DFT results

## coherently strained Si₀.₅Ge₀.₅ on (001) silicon, Ge vacancy (charge 0; 2.1 Å into the Si0.5Ge0.5 from the interface; nearest its centre are Si at 2.0 Å, Si at 2.0 Å and Ge at 2.1 Å) in a stack
PBEsol on HSE06 geometries results
remark: atoms' shifts narrowly missed their lab check; one small model of the interface
initial-state ΔBE(Ge 2p) due to the defect (avg. of 2 atoms, 3.8 Å from defect center): -0.07 eV
initial-state ΔBE(Si 2p) due to the defect (avg. of 5 atoms, 3.9 Å from defect center): -0.08 eV
defect-induced initial-state Ge 2p core-level shift for one atom 3.9 Å from the defect center: -0.05 eV
defect-induced initial-state Si 2p core-level shift for one atom 4.4 Å from the defect center: 0.00 eV

## SiO₂ on the (001) surface of relaxed Si₀.₂₅Ge₀.₇₅, Ge dangling bond (backed by two Ge and one Si) (charge -1; 0.1 Å into the Si0.25Ge0.75 from the interface; nearest its centre are Ge at 0.0 Å, Si at 2.5 Å and Ge at 2.5 Å) in a stack
PBEsol on HSE06 geometries results
remark: atoms' shifts narrowly missed their lab check; one small model of the interface; the alloy is an ordered stand-in
defect-induced initial-state Ge 2p core-level shift for one atom 0.0 Å from the defect center: -1.15 eV
defect-induced initial-state Si 2p core-level shift for one atom 2.5 Å from the defect center: -0.72 eV
defect-induced initial-state Ge 2p core-level shift for one atom 2.5 Å from the defect center: -0.52 eV
defect-induced initial-state Ge 2p core-level shift for one atom 2.6 Å from the defect center: -0.53 eV
defect-induced initial-state O 1s core-level shift for one atom 3.1 Å from the defect center: -0.28 eV
defect-induced initial-state O 1s core-level shift for one atom 3.4 Å from the defect center: -0.60 eV